DFT results

formula, space group, theory, shear modulus [GPa], Young's modulus [GPa], Poisson ratio, density [g/cm³], hydrostatic bulk modulus [GPa], universal anisotropy index
chalcopyrite BeGeAs2, -, r2SCAN, 58.4, 140, 0.20, 4.86, 76.9, 0.29
double perovskite strontium aluminum niobate, -, r2SCAN, 117, 290, 0.24, 5.50, 185, 0.07
BaCa2(AsO4)2, R-3, r2SCAN, 37.6, 98.7, 0.31, 4.68, 88.1, 1.5
antiperovskite Nd3SnN, -, r²SCAN+rVV10, 55.7, 138, 0.24, 7.59, 87.6, 0.12
CaMg2AsN, P4/mmm, r2SCAN, 69.6, 163, 0.17, 3.46, 82.2, 0.22
Ba2NiRuO6, Fm-3m, r²SCAN+U, 70.7, 182, 0.29, 6.82, 143, 0.33
Pd5Zn4Al, P4/mmm, r2SCAN, 51.2, 139, 0.36, 9.74, 161, 2.3
NbFeRuAl, F-43m, r2SCAN, 135, 341, 0.26, 8.38, 235, 0.00
NbCoGa, P-62m, r2SCAN, 99.4, 254, 0.28, 8.69, 191, 0.24
Nb3SeS3, P63/m, r2SCAN, 49.2, 124, 0.26, 5.24, 81.7, 0.51
In2SnO5, Pnma, r2SCAN, 64.4, 173, 0.34, 7.07, 176, 0.31
AgAl5Te8, F-43m, r²SCAN+rVV10, 19.4, 52.3, 0.34, 5.37, 56.0, 3.0
La2NiPt3Si4, P-4m2, r2SCAN, 59.3, 157, 0.32, 9.61, 147, 0.57
Nb8Pd, Fmmm, r2SCAN, 51.8, 142, 0.37, 8.90, 183, 0.29
La7NiRh4, Cm, r2SCAN, 14.6, 40.3, 0.38, 7.25, 55.7, 1.5
YbPtGa, Pnma, r2SCAN, 30.4, 83.4, 0.37, 12.6, 105, 0.64